Compound  System  Theory  Minimum bond length from adsorbed-species nitrogen to surface rhodium [Å]  N-H bond length of the adsorbed species [Å]
NH₃ adsorbed on Rh(111) with an O precoverage of 11.9 nm⁻²  slab area 1.01 × 10⁻¹⁴ cm² per cell  rev-vdW-DF2  2.14  1.03